r2SCAN gives V2OF5 (P1) a bulk modulus B of 29 GPa.
r²SCAN+rVV10 predicts that Mg2SnS4 (Pnma) has a bulk modulus B of 57 GPa.
r2SCAN predicts that ordered In1.5Ga0.5O3 (R3) has a bulk modulus B of 186 GPa.
r2SCAN gives Hf2SbO2 (I4/mmm) a bulk modulus B of 167 GPa.
r2SCAN predicts that YRhGa3Ge (I4mm) has a bulk modulus B of 96 GPa.
r2SCAN gives Nb5Al (Cmmm) a bulk modulus B of 167 GPa.
r2SCAN predicts that Sc4S3 (Pm-3m) has a bulk modulus B of 97 GPa.
r2SCAN predicts that CaSiO3 (P21/c) has a bulk modulus B of 99 GPa. When CaSiO3 (perovskite, Pm-3m) is measured, the bulk modulus is 232 GPa (298 K, isothermal).